First-principles data

According to HSE06 with spin-orbit coupling, Pb3SnTe4 [No. 25] has a decrease in the HSE06 bandgap on including SOC of 0.68 eV.